{"compound": "MgZnSn2O6", "space_group": "R3", "method": "MACE-MPA-0 (machine-learned potential)", "lowest optical phonon at the zone centre (negative if imaginary) [cm⁻¹]": 113.2}
{"compound": "Ti₂PtZn", "space_group": "No. 123", "method": "MACE-MPA-0 (machine-learned potential)", "lowest optical phonon at the zone centre (negative if imaginary) [cm⁻¹]": 100.0}
{"compound": "ZnSiN₂ (zinc silicon nitride)", "space_group": "No. 166", "method": "PBE", "lowest optical phonon at the zone centre (negative if imaginary) [cm⁻¹]": 82.52, "mean electronic relative permittivity": 6.892, "long-wavelength refractive index (mean over directions)": 2.625, "birefringence (extraordinary less ordinary index)": 0.188, "experiment": "ZnSiN2 (Pna21): refractive index 2.205 (film, at 676.4 nm, along c, TE max guided mode, assumed to be n_z)"}
{"compound": "LaBi2TiO6", "space_group": "P3m1", "method": "MACE-MPA-0 (machine-learned potential)", "lowest optical phonon at the zone centre (negative if imaginary) [cm⁻¹]": -183.1}
{"compound": "GaBP₂", "space_group": "No. 156", "system": "(0001) plane strained biaxially by +0.8%", "method": "PBEsol", "lowest optical phonon at the zone centre (negative if imaginary) [cm⁻¹]": 115.7}
{"compound": "zinc-blende ZnS", "system": "uniaxial strain ∥ [001]: +1.6%", "method": "PET-OMAD-S (machine-learned potential)", "lowest optical phonon at the zone centre (negative if imaginary) [cm⁻¹]": 275.1}
{"compound": "SnBiSbTe4", "system": "sheet, -1.5% biaxial strain in its plane", "method": "PBEsol", "lowest optical phonon at the zone centre (negative if imaginary) [cm⁻¹]": 30.55}
{"compound": "LiGaSiO₄", "space_group": "No. 12", "system": "under 4 GPa", "method": "PBEsol", "lowest optical phonon at the zone centre (negative if imaginary) [cm⁻¹]": 107.7, "mean electronic relative permittivity": 3.426, "long-wavelength refractive index (mean over directions)": 1.851}
{"compound": "Ba₂ZrTiO₆", "space_group": "No. 225", "method": "PBEsol", "lowest optical phonon at the zone centre (negative if imaginary) [cm⁻¹]": 112.5, "mean electronic relative permittivity": 5.688, "long-wavelength refractive index (mean over directions)": 2.385, "birefringence (extraordinary less ordinary index)": 0.000}
{"compound": "hexagonal tungsten carbide", "method": "r²SCAN", "lowest optical phonon at the zone centre (negative if imaginary) [cm⁻¹]": 568.8}
{"compound": "CaPd₂P₂", "space_group": "No. 139", "system": "+3% biaxial strain in (001), no Poisson relaxation", "method": "PET-OMat-S (machine-learned potential)", "lowest optical phonon at the zone centre (negative if imaginary) [cm⁻¹]": 58.87}
{"compound": "In₂GaAlS₆", "space_group": "No. 187", "method": "SevenNet-0 (machine-learned potential)", "lowest optical phonon at the zone centre (negative if imaginary) [cm⁻¹]": -66.02}
{"compound": "HfZr2N3", "space_group": "I4/mmm", "method": "SevenNet-0 (machine-learned potential)", "lowest optical phonon at the zone centre (negative if imaginary) [cm⁻¹]": 95.50}
{"compound": "beta-indium monoselenide", "system": "under 1 GPa", "method": "MACE-MPA-0+D3(BJ) (machine-learned potential)", "lowest optical phonon at the zone centre (negative if imaginary) [cm⁻¹]": 18.84}
{"compound": "InAlS3", "space_group": "R-3", "method": "SevenNet-0 (machine-learned potential)", "lowest optical phonon at the zone centre (negative if imaginary) [cm⁻¹]": 44.29}
{"compound": "AuPdSn₂", "space_group": "No. 156", "method": "PET-OMat-S (machine-learned potential)", "lowest optical phonon at the zone centre (negative if imaginary) [cm⁻¹]": 31.04}
{"compound": "cubic hafnium oxide", "space_group": "No. 225", "system": "under 6 GPa", "method": "PBE", "remark": "doubtful", "lowest optical phonon at the zone centre (negative if imaginary) [cm⁻¹]": 240.0}
{"compound": "ZrGeO4", "space_group": "I-4m2", "system": "at 6 GPa", "method": "PBEsol", "lowest optical phonon at the zone centre (negative if imaginary) [cm⁻¹]": 163.9}
{"compound": "Zn₄SnSiO₈", "space_group": "No. 82", "method": "MACE-MPA-0 (machine-learned potential)", "lowest optical phonon at the zone centre (negative if imaginary) [cm⁻¹]": 79.64}
{"compound": "ordered AlP₀.₂₅As₀.₇₅", "space_group": "No. 7", "method": "MACE-MPA-0 (machine-learned potential)", "lowest optical phonon at the zone centre (negative if imaginary) [cm⁻¹]": 84.13}
{"compound": "ordered Mg₀.₅Cd₀.₅S", "space_group": "No. 123", "method": "PBE", "lowest optical phonon at the zone centre (negative if imaginary) [cm⁻¹]": 77.79}
{"compound": "ε-indium sulfide", "method": "PET-OMat-S (machine-learned potential)", "lowest optical phonon at the zone centre (negative if imaginary) [cm⁻¹]": 55.69}
{"compound": "Zr₂CN", "space_group": "No. 123", "method": "PBE", "lowest optical phonon at the zone centre (negative if imaginary) [cm⁻¹]": 209.2}
{"compound": "CoPtGeSi", "space_group": "No. 6", "method": "PET-OMat-S (machine-learned potential)", "lowest optical phonon at the zone centre (negative if imaginary) [cm⁻¹]": 74.54}
{"compound": "rutile tin dioxide", "system": "(110) plane strained biaxially by -1%", "method": "rigid-ion Morse (force field)", "lowest optical phonon at the zone centre (negative if imaginary) [cm⁻¹]": 163.4}
{"compound": "SrCaNi5Zn5", "space_group": "Cmm2", "method": "MACE-MPA-0 (machine-learned potential)", "lowest optical phonon at the zone centre (negative if imaginary) [cm⁻¹]": 49.04}
{"compound": "wolframite-type scandium tantalate", "system": "(001) plane strained biaxially by -3%", "method": "PBEsol", "lowest optical phonon at the zone centre (negative if imaginary) [cm⁻¹]": 113.8}
{"compound": "HfSnO₄", "space_group": "No. 65", "method": "PBE", "lowest optical phonon at the zone centre (negative if imaginary) [cm⁻¹]": 118.9}
{"compound": "L10 NiCo", "space_group": "P4/mmm", "method": "PBEsol", "lowest optical phonon at the zone centre (negative if imaginary) [cm⁻¹]": 202.7}
{"compound": "GeSe2", "space_group": "I-42d", "method": "PBE", "lowest optical phonon at the zone centre (negative if imaginary) [cm⁻¹]": 47.39}
{"compound": "ZrBi", "space_group": "No. 194", "method": "r²SCAN", "lowest optical phonon at the zone centre (negative if imaginary) [cm⁻¹]": 65.48}
{"compound": "half-Heusler TiCoAs", "system": "under 5 GPa", "method": "PBEsol", "lowest optical phonon at the zone centre (negative if imaginary) [cm⁻¹]": 270.4, "mean electronic relative permittivity": 18.65}